Computed values

r2SCAN+rVV10 run on bare tungsten(110), reaction MoF6 → MoF5* + F* at a full inhibitor layer of 3-hexyne (bound by hexyne → C6H9* + ½ H2; 3.4 per nm²), supercell area of 1.48 nm² (remark: not checked against measurements; from a constrained structure, not a true saddle; its electronic state is in doubt) finished: E_TS relative to the separated reactants = -0.99 eV, change in transition-state energy on inhibition, inhibited minus uninhibited, most favourable site on each surface = 2.25 eV